Formula & Space group & Case & Theory & Remark & Result \\
\hline
loss of one Br atom from adsorbed SiBr₃ to the surface, forming SiBr₂* and Br*, on Si-terminated Mo₅Si₃(110) & - & - & optB88-vdW//rev-vdW-DF2 & not checked against measurements & reaction energy (each species adsorbed separately) -1.02 eV \\
the aqueous cleavage of the Ga-As bond of Ga(OH)2(H2O)-AsH2 (a cluster model of GaAs) by acid hydrolysis with H3O⁺ & - & 4 further explicit waters, etchant at 1 mol/L, hydrolysis & ωB97M-V/C-PCM//B3LYP-D4 & this method missed its lab check; includes the metal's uptake of water; the metal may hold too few waters & Gibbs energy of the product complex relative to the separated reactants (25 °C) 2.0 kJ/mol \\
interstitial H in amorphous Ga2O3 & - & 180-atom sample no. 3 & HISS + transition-state theory with r²SCAN prefactors & a learned potential made the glass; the activation energy is too high, to judge by measurements & log10 of the defect's diffusivity in cm²/s (charge +1, at 100 °C) -16.6; log10 of the defect's diffusivity in cm²/s (charge +1, at 200 °C) -13.5; log10 of the defect's diffusivity in cm²/s (charge +1, at 300 °C) -11.5; log10 of the defect's diffusivity in cm²/s (charge +1, at 400 °C) -10.1 \\
an O vacancy with added H and F near the interface of amorphous HfO2 on amorphous InGaZnO4 & - & 5.7 Å into the amorphous HfO2 from interface 1 & HSE06 & one site in one model; one charge is only metastable; this method missed its lab check & transition level above valence band of amorphous InGaZnO4 (+2/0) 3.72 eV \\
gaseous GeH2(OMe)2 & - & name: dimethoxygermane & binary-encounter-Bethe (BEB) theory on G0W0 levels//ωB97X-D3(BJ) & not checked against measurements & total electron-impact ionization cross section at 12 eV 0.266 Å²; total electron-impact ionization cross section at 15 eV 1.41 Å²; total electron-impact ionization cross section at 20 eV 4.30 Å²; total electron-impact ionization cross section at 30 eV 8.72 Å²; total electron-impact ionization cross section at 50 eV 12.5 Å²; total electron-impact ionization cross section at 70 eV 13.4 Å² \\
cubic AsGa & - & Mg substituting for Ga adjacent to an interstitial H atom (Mg_Ga–Hᵢ), q = 0, point group Cs & HSE06 at r²SCAN's lattice & the cell may be too small & bond length H-As (at the defect, 64-site cell, one k-point) 1.525 Å; bond length Mg-H (at the defect, 64-site cell, one k-point) 1.915 Å \\
monoclinic HfO2 & P21/c & Ta on Hf's site next to Y on Hf's site, charge +1, spin 1/2, about C1 symmetry, nucleus: O with 3 Hf at 2.03 to 2.15 Å, 2.76 Å from the atom with the most spin & HSE06 & - & net p spin on the atom (in its PAW sphere) 0.050 electrons \\
tetragonal Si₂W & I4/mmm, tetragonal & interstitial B atom adjacent to a W-site vacancy (Bᵢ–V_W), in a hole beside the vacant site & r2SCAN & - & relaxation volume (225-site supercell) 4.4 Å³; distance from the defect atom to the nearest Si atom 1.96 Å; distance from the B defect atom to the center of the vacant site 2.62 Å; Bader charge of the B defect atom -2.46 e \\
adsorbate-free AlN(101̄0) & - & ordered monolayer of the phosphonic acid C6H7O3P (R-PO(OH)2 → RPO3H* + H*, R = phenyl, H* on a surface anion), coverage 4.32 molecules nm⁻², 2 per surface cell & optB88-vdW on rev-vdW-DF2 geometries & not checked against measurements; protons moved, so the layer isn't quite the equation's product; the molecules pull a cation off the surface, and may etch it & reaction energy per molecule (from the uncoated surface and the gas, negative if favourable) -6.23 eV \\
monolayer ZrSSe on monolayer PtSe₂, S-Zr-Se from the bottom, in AbC BcA stacking & - & stacking notation starts at the bottom, capitals mark anions, common in-plane lattice imposed on the layers & HSE06-D3(BJ) on r²SCAN+rVV10 geometries & not checked against measurements & electrostatic potential step (vacuum above minus below) -79.4 mV \\
zinc blende GaP & F4̄3m, cubic & Au substituting for Ga (AuGa), lowest-energy configuration for each charge state & r2SCAN & the spin is unsure; not checked against measurements & transition level above valence band (0/-1) 0.41 eV; pressure coefficient of the transition level's height above the valence band (0/-1) -1 meV/GPa; pressure coefficient of the transition level's depth below the conduction band (0/-1) -18 meV/GPa \\
Si–Ge bond oxidation in SiH₂(GeH₃)-GeH₃ (SiGe model cluster) by aqueous HO₂⁻ & - & 2 extra explicit H2O, [etchant] = 1 M, multistep oxidation pathway & ωB97M-V/SMD//B3LYP-D4 & this method missed its lab check; the change with temperature is unreliable; ωB97M-V's barriers for Ge and SiGe are far above those from measured etch rates & Gibbs energy barrier at 80 °C (largest rise from the reactants or any minimum reached first) 63.6 kJ/mol; log10 of the Eyring rate per bond in s⁻¹ (80 °C, 1 mol/L of etchant) 3.5 \\
monoclinic O₂Zr & - & N substituting for O adjacent to Ti substituting for Zr (NO–TiZr), charge +2, spin 1/2, on the O site with 3 Zr at a mean 2.09 Å, about C1 symmetry, nucleus: O with 1 Ti at 1.94 Å and 2 Zr at 2.14 to 2.23 Å, 2.47 Å from the atom with the most spin & HSE06 & - & net p spin on the atom (in its PAW sphere) 0.045 electrons \\
rearranged form of fluorinated α-Al2O3(1-102), with terminal F and bridging F, after replacing 4.9 O per nm² by 2 F each & - & lateral cell area of 1.22 nm² & r²SCAN+rVV10 & a rebuilt layer, which a real surface needn't reach; from a provisional projection & mean ICOHP of the intact back bonds to F before the modification (lifted surface Al bonded to 3 F of the added atoms) -5.14 eV; mean ICOHP of the intact back bonds to F after the modification (lifted surface Al bonded to 3 F of the added atoms) -4.31 eV \\
oxygen interstitial defect in amorphous In-Ga-Zn oxide of metal composition In:Ga:Zn = 1:1:2 & - & where the defect of charge 0 is a peroxide species, first O coordinated to Ga at 1.93 Å and Zn at 2.04 Å, second to Ga at 1.89 Å and Zn at 1.97 Å, EF at the bottom of the conduction band, with respect to 1/2 O₂ & r2SCAN & a learned potential made the glass; not checked against measurements, and a related check on crystals missed; one site in one model & formation energy (charge -2) -1.50 eV \\
the reaction Al(C2H5)* + H* → Al* + C2H6* on Al/Ru-terminated RuAl(110) & - & - & harmonic transition-state theory on r²SCAN+rVV10//rev-vdW-DF2 & the same calculation in rev-vdW-DF2 missed its lab check on barriers; the slab's lower magnetic state isn't used & log10 of the forward rate constant in s⁻¹ (200 °C, per site at unit coverages) -5.9; log10 of the forward rate constant in s⁻¹ (300 °C, per site at unit coverages) -2.5; log10 of the forward rate constant in s⁻¹ (400 °C, per site at unit coverages) -0.2; log10 of the backward rate constant in s⁻¹ (300 °C, per site at unit coverages) 2.2 \\